DFT results

formula & space group & method & mean atomic volume [A^3/atom] \\
\hline
monoclinic Co5Ga & C2/m & PBEsol & 10.8 \\